Within r2SCAN+rVV10, Na3YPu2Se6 (sodium yttrium plutonium selenide) (space group C2/m) is found to have a number of electrons in occupied 4d states per Y atom of 1.7, a number of electrons in occupied 6d states per Pu atom of 2.1, a number of electrons in occupied 5f states per Pu atom of 5.3, an occupied Pu 5f band center relative to the valence band maximum of -0.84 eV, a number of electrons in occupied 4p states per Se atom of 4.7 and an occupied Se 4p band center relative to the valence band maximum of -2.69 eV.
Sr3Al2ZrO9 (strontium aluminum zirconium oxide) (space group P-3m1) was studied in DFT-r2SCAN, where its number of electrons in occupied 3p states per Al atom equals 0.6, its band center ε_3p − EF of occupied Al states equals -3.54 eV, its number of electrons in occupied 4d states per Zr atom equals 1.9, its band center ε_4d − EF of occupied Zr states equals -2.97 eV, its number of electrons in occupied 2p states per O atom equals 5.1 and its band center ε_2p − EF of occupied O states equals -1.98 eV.
Within r2SCAN+rVV10, Sr3P2 (tristrontium diphosphide) (space group I-42d) is found to have a number of electrons in occupied 3p states per P atom of 4.9 and an occupied P 3p band center relative to the valence band maximum of -1.12 eV.
Sr2GaSbO6 (space group P2_1/c) was studied in DFT-r2SCAN, where its number of electrons in occupied 4s states per Ga atom equals 0.5, its occupied Ga 4s band center relative to the valence band maximum equals -6.48 eV, its number of electrons in occupied 4p states per Ga atom equals 0.8, its occupied Ga 4p band center relative to the valence band maximum equals -4.02 eV, its number of electrons in occupied 5s states per Sb atom equals 0.7 and its occupied Sb 5s band center relative to the valence band maximum equals -8.06 eV.
Within r2SCAN+rVV10, Cs2CoPt2Se4 (cesium cobalt platinum selenide) (space group Fmmm) is found to have a number of electrons in occupied 5p states per Cs atom of 6.0, an occupied Cs 5p band center relative to the valence band maximum of -9.15 eV, a number of electrons in occupied 3d states per Co atom of 7.7, an occupied Co 3d band center relative to the valence band maximum of -1.60 eV, a number of electrons in occupied 5d states per Pt atom of 8.8 and an occupied Pt 5d band center relative to the valence band maximum of -2.99 eV.
intermetallic TiRhIn5 (space group P4/mmm) was studied in DFT-r2SCAN, where its number of electrons in occupied 5p states per In atom equals 2.1 and its band center ε_5p − EF of occupied In states equals -3.81 eV.
intermetallic RhAu2Zn2 (space group Cmmm) was studied in DFT-r2SCAN, where its number of electrons in occupied 4d states per Rh atom equals 8.8, its band center ε_4d − EF of occupied Rh states equals -2.24 eV, its number of electrons in occupied 5d states per Au atom equals 9.8, its band center ε_5d − EF of occupied Au states equals -4.54 eV, its number of electrons in occupied 3d states per Zn atom equals 10 and its band center ε_3d − EF of occupied Zn states equals -7.34 eV.
Within DFT-r2SCAN, TiVGe (titanium vanadium germanide) (space group I4/mmm) is found to have a number of electrons in occupied 4p states per Ge atom of 3.2 and a band center ε_4p − EF of occupied Ge states of -3.19 eV.